HSE06 on r2SCAN geometries gives interstitial Ru at the 30° Shockley partial in cubic Si [Fd-3m, No. 227] (Burgers vector 1/6⟨112⟩, line along ⟨110⟩, glide plane (111), core structure: glide set, with its core atoms paired along the line, one defect per 15.4 Å of line) (remark: not checked against measurements) a most stable charge state (at the core, Fermi level at mid-gap) of 0.00 e, a most stable charge state (in the bulk, Fermi level at mid-gap) of 0.00 e, a transition level above the bulk valence band (0/-1, at the core) of 0.86 eV, a transition level above the bulk valence band (+1/0, in the bulk) of 0.12 eV and a transition level above the bulk valence band (0/-1, in the bulk) of 1.14 eV. HSE06 on r2SCAN geometries predicts that P on Sb's site at the Ga core of the 90° Shockley partial in GaSb [F-43m] (Burgers vector 1/6⟨112⟩, line along ⟨110⟩, glide plane (111), core structure: glide set, with the double-period reconstruction, one defect per 17.3 Å of line) (remark: not checked against measurements; an electronic state is unsure) has a most stable charge state (at the core, Fermi level at mid-gap) of 0.00 e and a most stable charge state (in the bulk, Fermi level at mid-gap) of 0.00 e. HSE06 on r2SCAN geometries gives Mg on Al's site at the Sb core of the 30° Shockley partial in AlSb [F-43m] (Burgers vector 1/6⟨112⟩, line along ⟨110⟩, glide plane (111), core structure: glide set, with its core atoms paired along the line, one defect per 17.5 Å of line) (remark: not checked against measurements) a most stable charge state (at the core, Fermi level at mid-gap) of -1 e and a most stable charge state (in the bulk, Fermi level at mid-gap) of -1 e. r2SCAN+rVV10 on r2SCAN geometries predicts that a single Ag impurity in phosphosilicate glass at 1 P : 8 Si (Fermi level at mid-gap) (remark: not checked against measurements; the glass is a bond-switching model) has a most stable charge state of 1 e. PBEsol on r2SCAN geometries gives an extra Ni atom in hydrogenated amorphous silicon carbonitride (SiCN:H) with 21% H (Fermi level at mid-gap) (remark: not checked against measurements; the glass is a bond-switching model; the guest binds to a flaw of the glass in some cells) a most stable charge state of 0.00 e. DD-PBE0 on r2SCAN geometries predicts that an additional Rh atom in organosilicate glass (SiCOH) containing one CH3 group for every three Si (Fermi level at mid-gap) (remark: not checked against measurements; the glass is a bond-switching model) has a most stable charge state of 1 e. HSE06 on r2SCAN geometries predicts that a single Ni impurity atom in a bond-switched amorphous SiO2 network at ordinary density (Fermi level at mid-gap) (remark: not checked against measurements; the glass is a bond-switching model) has a most stable charge state of 1 e. r2SCAN+rVV10 on r2SCAN geometries predicts that interstitial Rh in amorphous La2O3 (Fermi level at mid-gap) (remark: not checked against measurements; a learned potential made the glass) has a most stable charge state of 1 e. PBEsol on r2SCAN geometries gives an extra Ir atom in hydrogenated amorphous silicon, with 10% H (Fermi level at mid-gap) (remark: not checked against measurements; a learned potential made the glass; no lower charge was tried) a most stable charge state of -1 e. PBEsol on r2SCAN geometries predicts that interstitial Co in amorphous La2Hf2O7 (Fermi level at mid-gap) (remark: not checked against measurements; a learned potential made the glass) has a most stable charge state of 2 e. HSE06 on r2SCAN geometries predicts that interstitial Ti in amorphous Si3N4 (Fermi level at mid-gap) (remark: not checked against measurements; a learned potential made the glass; no lower charge was tried; the guest binds to a flaw of the glass in some cells) has a most stable charge state of 1 e. HSE06 on r2SCAN geometries gives O on C's site at the Frank partial of interstitial type in C [Fd-3m] (Burgers vector 1/3⟨111⟩, line along ⟨110⟩, fault plane (111), core structure: 5/7 ring, with every atom fourfold, one defect per 10.1 Å of line) (remark: not checked against measurements) a most stable charge state (at the core, Fermi level at mid-gap) of 0.00 e, a most stable charge state (in the bulk, Fermi level at mid-gap) of 0.00 e, a transition level above the bulk valence band (+1/0, at the core) of 1.53 eV, a transition level above the bulk valence band (0/-1, at the core) of 3.20 eV, a transition level above the bulk valence band (+2/+1, in the bulk) of 0.30 eV and a transition level above the bulk valence band (+1/0, in the bulk) of 2.06 eV.